{"compound": "BaPdH6", "space_group": "R-3m", "system": "on the lattice of SrPdH6", "method": "PBEsol+SOC", "lowest zone-center optical phonon frequency (negative if imaginary) [cm⁻¹]": 110.9}
{"compound": "Ti2InAlC", "space_group": "P4/mmm", "method": "DFT (r2SCAN)", "formation enthalpy [eV atom⁻¹]": -0.42}
{"compound": "Rb2HfCl2Br4", "space_group": "C2/m", "method": "DFT (r2SCAN)", "average Hf-site bond length (6 nearest neighbors) [Å]": 2.562}
{"compound": "ordered Ba0.5Ca0.5HOAt", "space_group": "Cm", "method": "DFT (PBEsol)", "static dielectric constant ε0": 9.4}
{"compound": "Au2Si", "space_group": "Cmcm", "method": "r2SCAN+rVV10", "remark": "doubtful: it includes the strain energy of another functional's geometry", "relative energy vs. the Fm-3m polymorph [meV per atom]": 50.30}
{"compound": "LuTaSe4", "space_group": "P2/c", "method": "r2SCAN+D3(BJ)", "atomic volume [Å³/atom]": 24.0}
{"compound": "Ir4Ni", "space_group": "R-3m", "system": "-1% biaxial strain in the (0001) plane", "method": "r2SCAN+rVV10", "atomic volume [Å³/atom]": 13.3}
{"compound": "CdLa3O", "space_group": "Pm-3m", "system": "+1% uniaxial strain along [110]", "method": "OFR2", "E_strain [meV per atom]": 0.687, "axial stress under uniaxial loading (tensile positive) [GPa]": 0.916}
{"compound": "ordered Rb0.25K0.5Na0.25Cl", "space_group": "P2/m", "method": "HSE12s", "atomic volume [Å³/atom]": 30.7}
{"compound": "Ca2MgO3", "space_group": "Immm", "method": "mBEEF", "atomic volume [Å³/atom]": 12.6}
{"compound": "Ge2N2O", "space_group": "Cmc21", "method": "DFT (LDA)", "calculated bandgap [eV]": 2.94}
{"compound": "CoPdSn2", "space_group": "P-3m1", "system": "on the lattice of CoCuSn2", "method": "DFT (r2SCAN)", "(ρλ)_ab [10⁻¹⁶ Ω m²]": 7.354, "c-axis resistivity scaling figure of merit (ρ0λ) [10⁻¹⁶ Ω m²]": 17.53}
{"compound": "ZrTa3Al2", "space_group": "Fmm2", "method": "DFT (PBEsol)", "lowest zone-center optical phonon frequency (negative if imaginary) [cm⁻¹]": 76.00}
{"compound": "ScZr3N4", "space_group": "Cmmm", "method": "PET-OMat-S (machine-learned potential)", "formation enthalpy [eV atom⁻¹]": -1.88}
{"compound": "Cd3STe2", "space_group": "Imm2", "system": "-3% biaxial strain in the (001) plane", "method": "DFT (PBEsol)", "atomic volume [Å³/atom]": 30.1}
{"compound": "HfNH", "space_group": "F-43m", "method": "B1WC", "atomic volume [Å³/atom]": 9.9}
{"compound": "ReNi5", "space_group": "P-62m", "method": "DFT (LDA)", "formation enthalpy [eV atom⁻¹]": -0.05}
{"compound": "RhCu2Al3", "space_group": "Cmmm", "method": "DFT (PBEsol)", "lowest zone-center optical phonon frequency (negative if imaginary) [cm⁻¹]": 74.75, "electron-phonon interaction constant lambda": 0.255, "300 K electron mean free path [nm]": 18.52}
{"compound": "RbBaP", "space_group": "F-43m", "method": "DFT (PBEsol)", "atomic volume [Å³/atom]": 37.6}
{"compound": "ZrHf2Ru3", "space_group": "P4/mmm", "system": "on the lattice of ZrTi2Ru3", "method": "DFT (r2SCAN)", "bulk resistivity at room temperature [μΩ cm]": 4.6}
{"compound": "Zr4In3", "space_group": "P6/mmm", "method": "HSE03", "average DOS within approximately ±0.2 eV of the Fermi level [states/eV per atom]": 0.358, "shear modulus (VRH average) [GPa]": 76.35, "VRH Young's modulus [GPa]": 183.9, "elastic stiffness c11 [GPa]": 212.4, "elastic stiffness c12 [GPa]": 50.60, "elastic stiffness c13 [GPa]": 52.15}
{"compound": "ordered Sc0.5In0.5N", "space_group": "Pmn21", "method": "DFT (r2SCAN)", "remark": "doubtful", "harmonic mean of the directional hole effective masses [m₀]": 1.085}
{"compound": "CaAu2P", "space_group": "Cm", "method": "DFT (PBEsol)", "cell parameter a [Å]": 9.942, "unit-cell parameter b [Å]": 4.296, "unit-cell edge length c [Å]": 4.298, "mass density [g/cm³]": 9.091, "average distance from each atom to its closest neighbor [Å]": 2.520, "β (conventional cell) [degrees]": 112.3}
{"compound": "NbRh2Al3", "space_group": "P4/mmm", "system": "+2% biaxial strain in the (001) plane, other dimensions held", "method": "DFT (r2SCAN)", "average distance from each atom to its closest neighbor [Å]": 2.644, "smallest first-neighbour distance of aluminum [Å]": 2.590, "first-shell Al bond distance (max.) [Å]": 3.008}
{"compound": "In2TeS4", "space_group": "C2/m", "system": "-1.5% biaxial strain in the (001) plane", "method": "PBEsol+D3(BJ)", "remark": "doubtful: it relaxed to a cell whose proportions differ from the given one's by over 8%", "E_strain [meV per atom]": 2.090, "half-trace of the in-plane stress tensor (compression negative) [GPa]": -0.929}
{"compound": "TlGaCl6", "space_group": "R-3", "method": "r2SCAN+D3(BJ)-ATM", "orientationally averaged electronic relative permittivity εr,∞": 4.779, "long-wavelength index of refraction (isotropic average)": 2.186}
{"compound": "Sc4N3", "space_group": "I4/mmm", "method": "hybrid DFT (HSE06)", "formation enthalpy [eV atom⁻¹]": -1.77}
{"compound": "SrPd2Au", "space_group": "R-3m", "method": "DFT (PBEsol)", "directionally averaged resistivity–mean free path product [10⁻¹⁶ Ω m²]": 14.40, "(ρλ)_ab [10⁻¹⁶ Ω m²]": 10.84, "c-axis resistivity scaling figure of merit (ρ0λ) [10⁻¹⁶ Ω m²]": 41.81, "Poisson's ratio (Voigt–Reuss–Hill average)": 0.306}
{"compound": "NaYRuH6", "space_group": "F-43m", "system": "-0.8% biaxial strain in the (111) plane", "method": "DFT (r2SCAN)", "atomic volume [Å³/atom]": 9.4}
{"compound": "Nb6PtAl", "space_group": "Pm-3", "method": "PET-MAD-S 1.6 (machine-learned potential)", "atomic volume [Å³/atom]": 17.5}
{"compound": "SrLaNi4", "space_group": "F-43m", "method": "DFT (PBEsol)", "direction-averaged Drude plasma frequency [eV]": 3.087, "directionally averaged resistivity–mean free path product [10⁻¹⁶ Ω m²]": 13.98, "Poisson's ratio (Voigt–Reuss–Hill average)": 0.357, "polycrystalline P-wave velocity [km s⁻¹]": 4.263, "vt (polycrystal) [km s⁻¹]": 2.010, "Debye temperature from elastic constants [K]": 268.1}
{"compound": "WPt2", "space_group": "Immm", "method": "WC", "average DOS within approximately ±0.2 eV of the Fermi level [states/eV per atom]": 0.556, "⟨vF⟩ [10⁵ m/s]": 5.622}